Calculated properties

Within transition-state theory on r2SCAN+rVV10, the reaction O-Cu(hfac)* + H2O → O-Cu(OH)* + Hhfac (co-reactant's ligand exchange; following O-H* + Cu(hfac)2 → O-Cu(hfac)* + Hhfac; the grafted Cu is bonded to one O of the surface) on α-cristobalite SiO2(101) terminated by 4.9 non-geminal single silanol groups per nm² (lateral cell area of 1.63 nm²) (remark: this method missed its lab check on barriers; a higher saddle may lie on the way; the products lie above the transition state) is found to have a log10 of the number of barrier crossings per second per free site from the gas at 1 Torr, 200 °C of -1.7, a log10 of the number of barrier crossings per second per free site from the gas at 1 Torr, 300 °C of -1.1, a log10 of the number of barrier crossings per second per free site from the gas at 1 Torr, 400 °C of -0.6, a log10 of the rate constant in s⁻¹ from the adsorbed state at 100 °C of -4.5, a log10 of the rate constant in s⁻¹ from the adsorbed state at 200 °C of -0.8 and a log10 of the rate constant in s⁻¹ from the adsorbed state at 300 °C of 1.6.

The etch step (*Ge)(*GeH)2GeBr + HBr(g) → (*GeH)2GeBr2 + *GeH (HBr breaking the Ge-Ge back bond) on Ge(110), with one H on each top Ge atom (1.36 nm² cell) was studied in transition-state theory on HSE06-D3(BJ)//r2SCAN+rVV10 (remark: r2SCAN+rVV10 missed its lab check on barriers), where its decadic logarithm of the barrier-crossing frequency per vacant site in s⁻¹ from the gas at 1 Torr and 25 °C equals -25.7, its decadic logarithm of the barrier-crossing frequency per vacant site in s⁻¹ from the gas at 1 Torr and 250 °C equals -13.1, its decadic logarithm of the barrier-crossing frequency per vacant site in s⁻¹ from the gas at 1 Torr and 600 °C equals -6.3, its log10 of the rate constant in s⁻¹ for reaction from the adsorbed state at 25 °C equals -20.2, its log10 of the rate constant in s⁻¹ for reaction from the adsorbed state at 250 °C equals -6.0 and its log10 of the rate constant in s⁻¹ for reaction from the adsorbed state at 600 °C equals 1.6.

Within transition-state theory on r2SCAN+rVV10, the reaction Si2H6(g) → Si2H5* + H* (dissociative adsorption) at two top atoms that face each other across a trough (bare Si and bare Si) on otherwise hydrogen-covered silicon (110) surface (lateral cell area of 1.25 nm²) (remark: this method missed its lab check on barriers; a barrierless path may exist) is found to have a log10 of the number of barrier crossings per second per free site from the gas at 1 Torr, 400 °C of 3.3, a log10 of the number of barrier crossings per second per free site from the gas at 1 Torr, 600 °C of 3.2, a log10 of the number of barrier crossings per second per free site from the gas at 1 Torr, 800 °C of 3.2, a log10 of the number of barrier crossings per second per free site from the gas at 1 Torr, 1000 °C of 3.3, a log10 of the rate constant in s⁻¹ from the adsorbed state at 400 °C of 11.0 and a log10 of the rate constant in s⁻¹ from the adsorbed state at 600 °C of 11.1.

Within transition-state theory on rev-vdW-DF2//r2SCAN+rVV10, the etch step (*N)3SiF + HF(g) → (*N)2SiF2 + *NH (HF breaking the Si-N back bond, with a neighbouring group of the surface as the proton's relay) on NH2/NH-terminated β-Si3N4(10-10) (4.5 NH2/nm², 4.5 NH/nm²) (1.32 nm² slab model) (remark: r2SCAN+rVV10 missed its lab check on barriers) is found to have a decadic logarithm of the barrier-crossing frequency per vacant site in s⁻¹ from the gas at 1 Torr and 250 °C of -7.7, a decadic logarithm of the barrier-crossing frequency per vacant site in s⁻¹ from the gas at 1 Torr and 600 °C of -3.5, a log10 of the rate constant in s⁻¹ for reaction from the adsorbed state at 25 °C of -20.5, a log10 of the rate constant in s⁻¹ for reaction from the adsorbed state at 250 °C of -6.3 and a log10 of the rate constant in s⁻¹ for reaction from the adsorbed state at 600 °C of 1.3.